First-principles data

Task: estimate the r2SCAN+rVV10 result for CsAtF6 (space group R-3).
Answer: computed Eg 5.24 eV